First-principles data

Ga2O3 (amorphous), O atom (bonded to 3 Ga; 2.82 Å from the defect) at an O vacancy (charge 0; the missing O was bonded to 3 Ga; nearest metals Ga at 1.4 Å, Ga at 1.8 Å, Ga at 2.2 Å, Ga at 2.8 Å and Ga at 3.0 Å) by HSE06 on r2SCAN geometries (remark: such values missed their lab check; a learned potential made the glass) → ¹⁷O quadrupolar coupling constant C_Q 4.00 MHz
non-crystalline In-Zn oxide of metal composition In:Zn = 1:3, O atom (bonded to 2 In and 2 Zn; 2.10 Å from the defect) at an O vacancy holding two H (charge 0; as two H on metals; the missing O was bonded to 3 In and 1 Zn; nearest metals In at 1.7 Å, Zn at 2.3 Å, In at 2.4 Å, In at 2.7 Å and In at 3.6 Å) by r²SCAN (remark: such values missed their lab check; a learned potential made the glass; the sign means little, as η is near 1) → ¹⁷O quadrupolar coupling constant C_Q -2.43 MHz, electric field gradient asymmetry parameter 0.93
amorphous phase of In-Ga-Zn-O with 2:3:1 cation stoichiometry, O atom (bonded to 3 Ga and 1 Zn; 3.61 Å from the defect) at an O vacancy with one H 2.9 Å away (charge -1; as H on metal; the missing O was bonded to 1 In and 2 Ga; the metals nearest to the vacant site are Ga at 1.4 Å, Ga at 1.6 Å, In at 2.2 Å, Ga at 2.8 Å and Ga at 3.5 Å) by r²SCAN (remark: such values missed their lab check; a learned potential made the glass; metals trap two of the electrons, and in HSE06 such forms are almost never as stable as charge +1) → ¹⁷O quadrupolar coupling constant C_Q 2.07 MHz, electric field gradient asymmetry parameter 0.43
amorphous phase of In-Ga-Zn-O with 2:1:3 cation stoichiometry, O atom (bonded to 3 In and 1 Zn; 2.90 Å from the defect) at interstitial H (charge -1; as a hydroxyl; nearest metals Zn at 2.4 Å, Ga at 2.4 Å, In at 2.6 Å, In at 2.8 Å and Zn at 3.0 Å) by HSE06 on r2SCAN geometries (remark: such values missed their lab check; a learned potential made the glass; metals trap two of the electrons, and in HSE06 such forms are almost never as stable as charge +1) → ¹⁷O quadrupolar coupling constant C_Q 3.01 MHz
amorphous phase of In-Ga-Zn-O with 2:1:1 cation stoichiometry, O atom (bonded to 2 In and 2 Zn; 3.86 Å from the defect) at interstitial H (charge +1; as a hydroxyl; nearest metals Zn at 2.5 Å, In at 2.6 Å, Zn at 2.7 Å, Ga at 2.9 Å and Zn at 2.9 Å) by HSE06 on r2SCAN geometries (remark: such values missed their lab check; a learned potential made the glass; includes a lasting rearrangement of the glass) → ¹⁷O quadrupolar coupling constant C_Q 3.30 MHz
non-crystalline In-Zn oxide of metal composition In:Zn = 2:1, O atom (bonded to 4 In at 2.14 to 2.27 Å), defect-free, melt-quenched sample 5 by LAK on r2SCAN geometries (remark: such values missed their lab check; a learned potential made the glass) → ¹⁷O quadrupolar coupling constant C_Q 1.42 MHz
non-crystalline In-Zn oxide of metal composition In:Zn = 5:1, O atom (bonded to 3 In and 1 Zn; 3.52 Å from the defect) at interstitial H (charge -1; as H on metal; nearest metals Zn at 1.7 Å, In at 1.9 Å, In at 2.3 Å, In at 3.1 Å and In at 3.4 Å) by LAK on r2SCAN geometries (remark: such values missed their lab check; a learned potential made the glass; usually not the lowest form at this charge) → ¹⁷O quadrupolar coupling constant C_Q 3.12 MHz
non-crystalline Ga-Zn oxide of metal composition Ga:Zn = 5:1, O atom (bonded to 2 Ga and 1 Zn; 3.14 Å from the defect) at interstitial H (charge -1; as a hydroxyl; nearest metals Ga at 2.4 Å, Ga at 2.5 Å, Ga at 2.5 Å, Ga at 2.6 Å and Zn at 2.6 Å) by LAK on r2SCAN geometries (remark: such values missed their lab check; a learned potential made the glass; metals trap two of the electrons; includes a lasting rearrangement of the glass) → ¹⁷O quadrupolar coupling constant C_Q 5.62 MHz
amorphous Ga-Zn oxide (Ga:Zn = 1:1), O atom (bonded to 2 Ga and 1 Zn at 1.81 to 1.95 Å), defect-free, quenched sample 8 by LAK on r2SCAN geometries (remark: such values missed their lab check; a learned potential made the glass) → ¹⁷O quadrupolar coupling constant C_Q 5.31 MHz
non-crystalline In-Ga oxide of metal composition In:Ga = 1:5, O atom (bonded to 1 In and 2 Ga; 2.26 Å from the defect) at interstitial H (charge -1; as a hydroxyl; nearest metals Ga at 2.6 Å, Ga at 2.7 Å, Ga at 2.8 Å, Ga at 2.9 Å and Ga at 3.0 Å) by LAK on r2SCAN geometries (remark: such values missed their lab check; a learned potential made the glass; metals trap two of the electrons, and in HSE06 such forms are almost never as stable as charge +1; includes a lasting rearrangement of the glass) → ¹⁷O quadrupolar coupling constant C_Q 4.50 MHz
amorphous phase of In-Ga-Zn-O with 3:2:1 cation stoichiometry, O atom (bonded to 1 In, 1 Ga and 1 Zn; 3.12 Å from the defect) at an O vacancy (charge 0; the missing O was bonded to 1 In, 1 Ga and 1 Zn; nearest metals In at 1.8 Å, Ga at 2.5 Å, Zn at 2.6 Å, Zn at 2.7 Å and In at 3.3 Å) by HSE06 on r2SCAN geometries (remark: such values missed their lab check; a learned potential made the glass; it may ionize in a larger cell) → ¹⁷O quadrupolar coupling constant C_Q 5.76 MHz
non-crystalline Ga-Zn oxide of metal composition Ga:Zn = 1:5, O atom (bonded to 1 Ga and 3 Zn; 3.62 Å from the defect) at interstitial H (charge -1; as H on metal; nearest metals Zn at 1.8 Å, Zn at 1.8 Å, Zn at 2.6 Å, Zn at 2.8 Å and Zn at 2.8 Å) by LAK on r2SCAN geometries (remark: such values missed their lab check; a learned potential made the glass; usually not the lowest form at this charge) → ¹⁷O quadrupolar coupling constant C_Q -3.14 MHz
amorphous phase of In-Ga-Zn-O with 5:1:3 cation stoichiometry, O atom (bonded to 1 Ga and 3 Zn; 3.18 Å from the defect) at an O vacancy (charge 0; the missing O was bonded to 2 In and 2 Zn; nearest metals Zn at 1.6 Å, Zn at 1.7 Å, In at 2.0 Å, In at 2.3 Å and Ga at 3.3 Å) by r²SCAN (remark: such values missed their lab check; a learned potential made the glass; the structure isn't a minimum in HSE06) → ¹⁷O quadrupolar coupling constant C_Q 2.93 MHz, electric field gradient asymmetry parameter 0.30
amorphous phase of In-Ga-Zn-O with 10:1:1 cation stoichiometry, O atom (bonded to 4 In at 2.09 to 2.30 Å), defect-free, melt-quenched sample 7 by r2SCAN with semicore states (remark: such values missed their lab check; a learned potential made the glass) → ¹⁷O quadrupolar coupling constant C_Q 2.37 MHz
In2O3 (amorphous), O atom (bonded to 4 In; 3.12 Å from the defect) at interstitial H (charge +1; as a hydroxyl; nearest metals In at 2.4 Å, In at 2.7 Å, In at 2.7 Å, In at 2.8 Å and In at 2.8 Å) by LAK on r2SCAN geometries (remark: such values missed their lab check; a learned potential made the glass) → ¹⁷O quadrupolar coupling constant C_Q -1.12 MHz
amorphous phase of In-Ga-Zn-O with 1:2:1 cation stoichiometry, O atom (bonded to 1 In, 1 Ga and 1 Zn; 2.28 Å from the defect) at an O vacancy with one H 3.9 Å away (charge -1; as H on metal; the missing O was bonded to 2 Ga and 1 Zn; the metals nearest to the vacant site are Ga at 1.3 Å, Ga at 2.1 Å, In at 2.1 Å, Ga at 3.3 Å and Ga at 3.4 Å) by HSE06 on r2SCAN geometries (remark: such values missed their lab check; a learned potential made the glass; metals trap two of the electrons, and in HSE06 such forms are almost never as stable as charge +1) → ¹⁷O quadrupolar coupling constant C_Q 6.61 MHz